formula & case & functional & remark & minimum recoil energy to leave any persistent lattice defect [eV] & E_d (Frenkel defect, not necessarily of the primary knock-on atom) [eV] \\
\hline
WS2 & recoiling S atom, 2H polytype, bonded to 3 W, 150-atom cell at 0 K, at r2SCAN+rVV10's lattice, kicked about 3° off [0001], 47° from pointing at a bonded neighbour, on a line that passes 0.2 Å from the S atom 3.1 Å ahead & r2SCAN molecular dynamics & not checked against measurements; may be off, as a trajectory didn't conserve energy well & 34.2 & 34.2 \\
MoS₂ & S knock-on, 2H, PKA with 3 Mo neighbours, 150 atoms, T = 0 K, r2SCAN+rVV10 lattice, direction [-0.18 -0.82 1 0.12], 50° from the closest bond vector, passing 0.8 Å from the Mo atom 3.9 Å ahead & r2SCAN molecular dynamics & not checked against measurements & 23.7 & 23.7 \\